First-principles data

InGaAl2B2Sb6 (Cm) | PET-OMat-S (machine-learned potential) | E_form 0.22 eV/atom
ScSnZr4 (#65) | r²SCAN | E_form -0.30 eV/atom
Al2CaMg2 (#139) | RPA@r2SCAN | E_form -0.13 eV/atom
GeLa3PTe2Y (#6) | r²SCAN | E_form -1.68 eV/atom
Mo2Nb (#227) | DFT-LDA | E_form 0.11 eV/atom
TaRuN2 (P321) | HSE | E_form -0.27 eV/atom
In2SiBi2 (C2/m) | PET-OMat-S (machine-learned potential) | E_form 0.23 eV/atom
SrInAlSe4 (P4/nbm) | AM05 (remark: doubtful: it includes the strain energy of another functional's geometry) | E_form -1.11 eV/atom
AlGa4Sb6Sc (#156) | r2SCAN+rVV10+SOC | E_form -0.25 eV/atom
BO4RbTi (#216) | r²SCAN | E_form -2.85 eV/atom
AlCuNbNi (#186) | PET-OMat-S (machine-learned potential) | E_form -0.28 eV/atom
RuZnZr2 (#123) | SCAN+rVV10 | E_form -0.55 eV/atom